First-principles data

compound, symmetry, case, functional, result
orthorhombic PtCuSb (110) surface, Cmce, thickness t = 9.8 Å, GGA-PBEsol, surface energy σ 1.17 J/m2
V8Ru, I4/mmm, -, MACE-MPA-0 (machine-learned potential), bulk elastic modulus 214 GPa